alpha-quartz SiO₂, As_{Si}-Hᵢ complex, total spin moment of 1 μB in the -1 charge state and 0 μB in the -2 charge state, with a metastable structure in the -2 charge state / DD-r2SCAN (remark: it has rearranged away from the named sites; one charge is never the lowest (negative U); the pair isn't bound at some charges) / mass-weighted displacement ΔQ between the charge states (-1/-2) 5.50 amu^½ Å / largest displacement of an atom between the charge states (-1/-2) 0.51 Å
monoclinic Ga₂O₃, Nᵢ, total spin moment of 1 μB in the 0 charge state and 0 μB in the -1 charge state, with a metastable structure in the -1 charge state / r2SCAN meta-GGA / mass-weighted displacement ΔQ between the charge states (0/-1) 3.15 amu^½ Å / largest displacement of an atom between the charge states (0/-1) 0.42 Å
monoclinic HfO2 [P21/c], Ru on Hf's site, net spin 2 μB at charge +2 and 3 μB at charge +1 / HISS / mass-weighted displacement ΔQ between the charge states (+2/+1) 4.27 amu^½ Å / largest displacement of an atom between the charge states (+2/+1) 0.45 Å
Si-I, interstitial vanadium atom, net spin moment: 4 μB for charge +1, 5 μB for charge 0 / HISS (remark: the spin is unsure; this level is far from its measurements) / mass-weighted displacement ΔQ between the charge states (+1/0) 0.56 amu^½ Å / largest displacement of an atom between the charge states (+1/0) 0.03 Å